Simulation summary

[PBE] Ge2CO6 (space group C222): formation energy = -1.10 eV per atom
[AM05] Sr2HfMnO6 (space group P4/mmm), started as Pmmm (remark: doubtful: it includes the strain energy of another functional's geometry): formation energy = -2.88 eV per atom
[MACE-MPA-0 (machine-learned potential)] Zr3Si3N8 (space group R3): formation energy = -1.06 eV per atom
[RPBE] Nb2WCN2 (space group P3m1) (remark: doubtful: it includes the strain energy of another functional's geometry): formation energy = -0.64 eV per atom
[PBEsol] AlIn3As3Sb (space group Pmm2): formation energy = -0.19 eV per atom
[vdW-DF-cx] NbZr2N3 (space group Immm): formation energy = -1.95 eV per atom
[LDA] HfAl2CaO6 (space group R32) (remark: doubtful: it includes the strain energy of another functional's geometry): formation energy = -3.51 eV per atom
[SevenNet-l3i5 (machine-learned potential)] BaNiSe2 (space group R-3m): formation energy = -0.79 eV per atom
[PBEsol] AlCo2O4 (space group Fd-3m): formation energy = -1.58 eV per atom
[PBEsol] AlIn2Sb3 (space group P-3m1): formation energy = 0.01 eV per atom
[SevenNet-l3i5+D3(BJ) (machine-learned potential)] BiSb3Se6 (space group R3m): formation energy = -0.31 eV per atom
[PBE+U] Ru3Mn9Eu2As7 (space group P-6): formation energy = -0.27 eV per atom
[LDA] MoTaS2Se2 (space group P3m1): formation energy = -0.93 eV per atom
[PBEsol] W4BO (space group I-4m2) (remark: doubtful: it includes the strain energy of another functional's geometry): formation energy = -0.14 eV per atom
[r2SCAN] Zn3HgS4 (space group P3m1): formation energy = -0.75 eV per atom
[PBE+U] Mn3Rb2O7 (space group P-421m): formation energy = -1.75 eV per atom